Simulation summary

Bi₂RuFeO₆ (No. 146)
functional: DFT-PBEsol
DOS near E_F (about ±0.4 eV): 0.694 states/eV per atom
spin polarization around the Fermi energy: -3.70 %
largest on-site spin moment: 3.598 μ_B

TiZr₂NbO₈ (No. 47)
functional: revPBE
remark: doubtful
DOS near E_F (about ±0.4 eV): 0.289 states/eV per atom
spin polarization around the Fermi energy: 41.74 %

TiMoN₂ (No. 187)
functional: PET-OMAD-S (machine-learned potential)
bulk modulus B: 297 GPa

Ga₃Al₃PAs₅ (No. 156)
functional: DFT-PBE
unit-cell edge length a: 4.020 Å
c-axis lattice parameter: 19.86 Å

Sc₂BC₂ (No. 139), neutral helium at an interstitial site, 25-atom cell
functional: DFT (r2SCAN)
DOS near E_F (about ±0.4 eV): 0.311 states/eV per atom

GeSiO₄ (No. 14), neutral oxygen vacancy (next to 2 Ge and 1 Si), 36-atom cell, from the pure elements
functional: PBEsol+D3(BJ)
remark: doubtful: it includes the strain energy of another functional's geometry
E_form: 5.16 eV

TiH₂ (titanium hydride), (101) thin film, about 8 Å thick, with F for the outermost H
functional: LDA (VWN)
DOS near E_F (about ±0.2 eV): 0.528 states/eV per atom

In₂AlN₃ (No. 156), aluminum-site mercury, 1 in 4
functional: DFT-PBE
theoretical energy separation between the highest filled and lowest empty states: 0.000 eV